Zr2SbSi3 in C2/m by PBE -> mean distance between the antimony site and the 8 closest atoms 2.926 Å
GaSb₁₁ in Cm, no. 8 by PBEsol -> mean distance between the antimony site and the 8 closest atoms 3.358 Å